Computed values

## AlGa₃N₄ in P3m1, -0.8% uniaxial deformation along [0001]
DFT-r2SCAN results
harmonic average of the effective mass of holes over crystal directions: 0.696 m_e
energy difference ΔE with respect to the unstrained lattice: 0.856 meV atom⁻¹
longitudinal stress in uniaxial tension (+) or compression (−): -2.898 GPa